When gaseous CF2 (name: difluorocarbene) is calculated with B2GP-PLYP-D3(BJ)//ωB97X-D3(BJ) (remark: not checked against measurements), the anion vertical electron detachment energy (VEDE) is 0.86 eV.

We ran r2SCAN+rVV10//rev-vdW-DF2 on the (021) ZrSi2 surface (Cmcm, orthorhombic) (outer planes as cut: Si/Si/Si/Zr at depths of 0.0/0.9/1.3/2.0 Å, axes: 3.7 × 14.8 × 3.7 Å) (remark: not checked against measurements; the surface reconstructs far from this termination) and found that its specific surface energy (at mid-range chemical potentials) is 1.92 J/m².

When a Zn atom (bonded to 4 O at 1.88 to 2.27 Å) in low-density a-InGaZnO4 (ρ = 5.53 g/cm³) (no defects, quench #5) is calculated with r2SCAN with semicore states (remark: such values missed their lab check; a learned potential made the glass), the zinc-67 quadrupolar coupling C_Q is 36.8 MHz.

We ran PBEsol ΔSCF on r2SCAN geometries on Bi on Al's site in alpha-Al2O3 (R-3c) (charge -2, atom: Bi with 6 O at 2.15 to 2.77 Å, part of the defect) (remark: such values missed their lab check, which had only other elements; the frozen core may make Bi's shifts too large) and found that its Bi 4f binding energy minus that of bismuth substituting for aluminum in charge state +2 is -5.14 eV.

We ran PBEsol (partly with r2SCAN force constants) + T-matrix and Boltzmann transport on the point defect I_C in beta-SiC (N_defect = 1e20 cm^-3, charge state +3, free-carrier scattering omitted) (remark: the same calculation in r2SCAN missed its lab check on dopants that give free carriers; may not be converged in the phonon mesh; from a small supercell, whose images affect the defect strongly) and found that its LTC at room temperature with the defect modelled solely by its mass difference ΔM is 176 W/m·K.

We ran PBE0-D3(BJ)//ωB97X-D3(BJ) on the gas-phase dissociative electron attachment e⁻ + TaF5(NH3) → TaF4(NH3)⁻ (as loosely held pieces) + F (remark: not checked against measurements) and found that its 0 K thermochemical limit for the reaction is 5.19 eV.

When a surface Mo atom (bonded to 2 O and 10 Mo, and to Cl of the adsorbate; 1.1 Å below the adsorbate-free surface's top heavy atom; one of 2 alike) beside reacted Si2Cl6 (split into Cl4Si2 (on O) and 2 × Cl (on Mo)) on Mo(110) surface with a 1/2 ML (2×1) oxygen overlayer in threefold sites (adsorbed at an areal density of 0.89/nm²) is calculated with r2SCAN+rVV10 (remark: other products may be lower), the shortest Mo–O bond is 2.04 Å, the longest Mo–O bond is 2.06 Å, the minimum bond distance r_min(Mo–Mo) is 2.69 Å, the d_max(Mo–Mo) is 3.16 Å and the bond length between surface Mo and adsorbate Cl is 2.61 Å.

When Ir(C2H4) on Al/Ir-terminated IrAl(110) is calculated with rev-vdW-DF2 (remark: this method missed its lab check), the formation energy with Ir(s), CH4(g) and H2(g) as reference states is 2.29 eV.

We ran HISS on the N_O defect in a-In-Ga-Zn-O with a cation ratio of In:Ga:Zn = 2:2:1 (local environment of the original O: three In–O bonds (2.12, 2.19, 2.25 Å), one Zn–O bond (2.13 Å)) (remark: a learned potential made the glass; not checked against measurements, and a related check on crystals missed; one site in one model) and found that its (+/−) level's depth below the conduction band minimum is 1.21 eV and its (+/−) level relative to the valence band maximum is 2.12 eV.

When V_Ta-mediated Mo_Ta diffusion in Ta (Im-3m, cubic) (path: the lowest for long-range travel) is calculated with r2SCAN (remark: the same calculation in PBEsol missed its lab check), the migration volume ΔVm = ∂Em/∂P is 0.9 Å3, the strain derivative of the migration barrier for biaxial strain in the (110) plane (tensile positive), minimum over orientations is -18 meV/%, the dE_m/dε for in-plane biaxial strain, (110) plane (ε > 0 in tension, max. over orientations) is -4 meV/% and the slope of the hopping barrier versus tensile strain for uniaxial loading along [100] is -3 meV/%.

When NH on Ru(10-15) is calculated with r2SCAN+rVV10//rev-vdW-DF2 (remark: the same calculation in rev-vdW-DF2 missed its lab check), the reaction energy of formation from gaseous NH3 and gaseous H2 is -0.70 eV.

We ran r2SCAN + harmonic transition-state theory on oxygen vacancy near the a-SiO2/a-InGaZnO4 interface (model 2) (1.3 Å into the amorphous InGaZnO4 from interface 2, total charge +2, reaction: H in the O vacancy + H on a nearby anion → the vacancy + H2) (remark: one path at one site in one model; only H's modes are counted, with one too many at the saddle; no tunnelling; not checked against measurements) and found that its ratio of reverse rate constants for H and D, kr(H)/kr(D), at 125 °C is 1.7 and its ratio of reverse rate constants for H and D, kr(H)/kr(D), at 400 °C is 1.5.